Hf<sub>2</sub>ZrIr<sub>9</sub> [P4/mmm, #123] by MS-PBEl (remark: doubtful: it includes the strain energy of another functional's geometry) → formation energy -0.78 eV per atom
YPt<sub>2</sub>In [P2<sub>1</sub>/m, #11] by WC (remark: doubtful: it includes the strain energy of another functional's geometry) → formation energy -0.92 eV per atom
Ru<sub>2</sub>CoAg [P3m1, #156] by MACE-MPA-0 (machine-learned potential) → formation energy 0.29 eV per atom
AuSn<sub>5</sub>P<sub>4</sub> [I4/mmm, #139] by PET-OMat-S (machine-learned potential) → formation energy -0.03 eV per atom
HfTa<sub>2</sub>Se<sub>6</sub> [C2/m, #12], 2D form, 1 layer thick by optB88-vdW (remark: doubtful: it includes the strain energy of another functional's geometry) → formation energy -0.92 eV per atom
TaTe2 [R3m] by r²SCAN+D3(BJ) → formation energy -0.39 eV per atom
Zr12AlIn5N6 [P-62m] by r²SCAN → formation energy -1.24 eV per atom
CuTiGe [P63mc] by WC (remark: doubtful: it includes the strain energy of another functional's geometry) → formation energy -0.43 eV per atom
Co<sub>2</sub>Hf<sub>3</sub>Si<sub>4</sub> [C2/m, #12] by r²SCAN → formation energy -0.73 eV per atom
Rb<sub>2</sub>SrZn<sub>2</sub>SeS<sub>3</sub> [Cm, #8] by r²SCAN → formation energy -1.44 eV per atom
LaCu<sub>2</sub>InGe [P4/nmm, #129] by PET-OMAD-S (machine-learned potential) → formation energy -0.49 eV per atom
ZrSn<sub>2</sub>Se<sub>6</sub> [P-31c, #163] by rev-vdW-DF2 → formation energy -0.61 eV per atom
WMo<sub>2</sub>Se<sub>3</sub>Te<sub>3</sub> [Cm, #8], 2D form, 1 layer thick by MS0 (remark: doubtful: it includes the strain energy of another functional's geometry) → formation energy -0.38 eV per atom
CaAg<sub>2</sub>GeS<sub>4</sub> [I222, #23] by r²SCAN+D3(BJ) → formation energy -0.88 eV per atom
PtCu2Al [F-43m] by SOGGA (remark: doubtful: it includes the strain energy of another functional's geometry) → formation energy -0.45 eV per atom
Pt<sub>2</sub>Cu<sub>3</sub> [P4/mmm, #123] by HSE06 → formation energy -0.16 eV per atom
Zr2WTiTe8 [C2/m], sheet, 1 layer by HSE06 (remark: doubtful: it includes the strain energy of another functional's geometry) → formation energy -0.63 eV per atom
MnP-type palladium monosilicide by r²SCAN → formation energy -0.51 eV per atom; vs experiment: formation enthalpy = -57.7 kJ/mol (298 K)
MgZn3V2O8 [R-3m] by BEEF-vdW (remark: doubtful: it includes the strain energy of another functional's geometry) → formation energy -1.99 eV per atom
δ-Pd2Al3 [P-3m1] by optB88-vdW (remark: doubtful: it includes the strain energy of another functional's geometry) → formation energy -0.78 eV per atom
Ba4LaO5 [I4] by PBEsol → formation energy -2.69 eV per atom
Mg<sub>2</sub>In<sub>7</sub> [P-31m, #162] by HSE06 (remark: doubtful: it includes the strain energy of another functional's geometry) → formation energy -0.05 eV per atom
Li<sub>6</sub>Be<sub>3</sub>Si<sub>2</sub>Ge [Imm2, #44] by OFR2 → formation energy -0.19 eV per atom
ordered Mg<sub>0.2</sub>Cd<sub>0.8</sub>S [I-4m2, #119] by PET-OMat-S+D3(BJ) (machine-learned potential) → formation energy -0.85 eV per atom